Calculated properties

crystal	space group	case	theory	remark	result
NaCaHgSb	F-43m, No. 216	-	PET-OMAD-S (machine-learned potential)	without LO-TO splitting	highest phonon wavenumber at q = 0 (without LO–TO splitting) 167 cm-1
LaScZn2	Fm-3m, No. 225	-	PET-OMAD-S (machine-learned potential)	-	average volume per atom 21.7 Å^3/atom
TlInSeCl6	I-4, No. 82	-2.4% [001] uniaxial strain	hybrid DFT (HSE06)	-	calculated band gap 2.83 eV
Cs2PbH4	I4/mmm	-	vdW-DF2	-	directional harmonic mean hole mass ⟨1/mh*⟩⁻¹ 0.121 m_e; GH 9.63 GPa; VRH-averaged elastic modulus E 24.22 GPa; elastic tensor component C11 37.69 GPa; elastic tensor component C12 7.11 GPa
Cs2RbPF6	Fm-3m, No. 225	-	hybrid DFT (HSE06)	-	average volume per atom 20.6 Å^3/atom
Ca3SbBrCl2	P4/mmm, No. 123	-	DFT (r2SCAN)	-	calculated smallest direct gap 2.049 eV
CsKWO2F4	Cm	-	rev-vdW-DF2	-	calculated smallest direct gap 2.687 eV
Ca2Zn4SiGe3	Amm2	-	DFT (r2SCAN)	-	average volume per atom 18.8 Å^3/atom